Calculated properties

The (110) surface of MnSb₄ in C2/m, No. 12 (7.9 Å thick film) was studied in GGA-PBE, where its avg. NN distance rNN equals 2.698 Å, its distance between the top and bottom atomic planes of the slab equals 7.279 Å and its shortest interatomic distance equals 2.682 Å.
PbSe₂Sn in P4/mmm, No. 123 was studied in GGA-PBEsol, where its volumetric mass density equals 7.317 g/cm³, its avg. NN distance rNN equals 3.016 Å, its mean nearest-neighbour (NN) distance of tin for a coordination number of 6 equals 3.017 Å and its mean nearest-neighbour (NN) distance of lead for a coordination number of 6 equals 3.017 Å.
Ag₃Li in P6₃/mmc, No. 194 (+3% biaxial strain in the (0001) plane) was studied in GGA-PBE, where its density of states within about 0.4 eV of the Fermi energy equals 0.294 states/eV per atom.
Within r²SCAN, the (0001) surface of α-quartz GeO₂ (7.6 Å thick film) is found to have an avg. NN distance rNN of 1.753 Å, a distance between the top and bottom atomic planes of the slab of 5.539 Å and a shortest interatomic distance of 1.724 Å.